According to HISS, a near-interface N-Si2 dangling bond in the Si3N4/Si(001) system (4.4 Å into the amorphous Si3N4 from interface 1, total charge 0, reaction: N• + H2 → N-H + H) (remark: one path at one site in one model; the products have a lower arrangement; not checked against measurements) has a FS energy referenced to the separated reactants, neutral dangling bond and gas-phase H2 of 0.07 eV.

At the r2SCAN ΔSCF on r2SCAN+rVV10 geometries level, a C atom (in a molecule with no bond to the surface; bonded to H, O and C) of intact adsorbed benzaldehyde on silanol-terminated SiO2 (α-cristobalite, (101) face) with 4.9 single ≡Si–OH sites per nm² (coverage 0.61 per nm²) (remark: its lab check passed, but had no case like this; less sure, as electrons probably drifted into a level that the hole pulls down) shows a C 1s core ionization energy (relative to the vacuum level of the surface with no adsorbate, calibrated using one experimental peak) of 293.27 eV.

According to DFT-r2SCAN, a free-standing [100] nanowire (d = 1.19 nm) of nickel monosilicide [Pnma] (48 atoms per repeat, as Ni24Si24) (remark: not checked against measurements) has an energy per atom relative to the bulk crystal at 0 K of 0.476 eV/atom and an energy relative to bulk, normalised to the nominal surface area (T = 0 K) of 1.91 J m⁻².

According to PBE0-D3(BJ) on r2SCAN+rVV10 geometries, the reaction Si-CH3 + HF → Si-F + CH4 of one molecule with one Si-CH3 bond in organosilicate glass (SiCOH) with one methyl group to three Si (modelled as Si30C10O55H30) (at one 1.83 Å bond picked for a low product, with the attacked Si bonded to 3 O and 1 C, and the leaving C to 3 H and 1 Si at angles of 110°, 111° and 112° to the bond) (remark: the same calculation in r2SCAN+rVV10 missed its lab check on reaction energies; the glass is a bond-switching model) has an E_products − E_reactants (free molecule and empty glass as reactants, byproduct removed to the gas phase) of -1.46 eV.

According to transition-state theory on r2SCAN+rVV10, the reaction HfCp2Me2 → Hf(C5H5)2Me* + Me* (HfCp2Me2 = bis(cyclopentadienyl)dimethylhafnium) at a full inhibitor layer of acetylacetone (enol) (bound by Hacac → C5H7O2* + ½ H2; 2.7 per nm²), less one molecule per cell, on bare W(110) (1.48 nm² cell, gas at 10 Pa) (remark: not checked against measurements; no saddle was found; the product can fall back, so it assumes a further step that takes 1 s; the products lie above the transition state; with estimated vibrations) has a log10(r_net / s⁻¹) per site at 150 °C, competing reactions neglected of -11.9, a log10(r_net / s⁻¹) per site at 250 °C, competing reactions neglected of -9.6 and a log10(r_net / s⁻¹) per site at 350 °C, competing reactions neglected of -8.2.

According to TASK, oxygen vacancy near the a-Al2O3/a-InGaZn4O7 interface (5.0 Å into the amorphous InGaZn4O7 from interface 1, at a site bonded to 1 Ga + 3 Zn) (remark: one site in one model; a metastable level in HSE06; the glass itself may hold the carrier; includes a wider rearrangement of the stack; a lower structure may be missing; the same calculation in HSE06 missed its lab check) has a thermodynamic transition level ε(+2/+1) relative to the valence band maximum of amorphous InGaZn4O7 of 1.55 eV.

At the r2SCAN+rVV10 level, a Si dangling bond back-bonded to three C atoms near the SiO2/4H-SiC(1-100) interface (0.3 Å into the 4H-SiC from interface 2, total charge 0, reaction: Si• + H2 → Si-H + H) (remark: one path at one site in one model; a doubtful saddle; no saddle lies above both ends; the same calculation in HSE06 missed its lab check) shows an apparent activation energy relative to the separated neutral dangling bond and gas-phase H2 of 0.75 eV.

At the PBEsol on HSE06 geometries level, a Cu-for-Al substitution in corundum (alumina) (charge 0, spin 1, about C3 symmetry, nucleus: Al with 6 O at 1.84 to 1.98 Å, 3.24 Å from the atom with the most spin, mean of 3 alike) shows an aluminum-27 nuclear quadrupole coupling eQV_zz/h of 2.06 MHz and a net spin within the atom's Voronoi cell of 0.001 electrons.